m-hafnium(IV) oxide, tin substituting for hafnium (SnHf), spin-polarized, total moment 1 μB at charge state +1 and 0 μB at charge state 0 by HISS (remark: the host also self-traps holes; such barriers missed their lab check, and real ones can be far lower) -> classical hole-capture energy barrier from the crossing of the configuration-coordinate curves, initial charge 0 0.09 eV
beta-Si3N4 (space group P63/m), interstitial H next to interstitial O, net spin 1 μB at charge -2 and 0 μB at charge -3, in a metastable form at charge -3 by HSE06 hybrid DFT (remark: one charge is never the lowest (negative U); the pair isn't bound at some charges; such barriers missed their lab check, and real ones can be far lower) -> E_b,n (classical, CC diagram, q = -2 before capture) 0.41 eV
diamond cubic elemental silicon (space group Fd-3m), vacancy-lithium pair (Vac(Si)–Li(i)), spin-polarized, total moment 2 μB at charge state -1 and 1 μB at charge state -2 by DD-r2SCAN (remark: the spin is unsure; from an extrapolated curve; such barriers missed their lab check, and real ones can be far lower) -> classical hole-capture energy barrier from the crossing of the configuration-coordinate curves, initial charge -2 1.63 eV
indium gallium zinc oxide (space group P2/m), nitrogen substituting for oxygen (NO), cation-ordered structure, O site coordinated by 2 Ga + 2 Zn, average distance 1.99 Å, total magnetic moment 1 μB for q = +2 and 2 μB for q = +1, metastable configuration for q = +1 by HSE06 hybrid DFT (remark: one charge is never the lowest (negative U); one charge would lose its carrier to a band; from an extrapolated curve; such barriers missed their lab check, and real ones can be far lower) -> E_b,n (classical, CC diagram, q = +2 before capture) 0.25 eV, non-radiative electron-capture barrier by Marcus theory, starting from charge state +2 0.26 eV, classical hole-capture energy barrier from the crossing of the configuration-coordinate curves, initial charge +1 0.97 eV, nonradiative hole capture barrier in the Marcus approximation, charge state +1 before capture 1.31 eV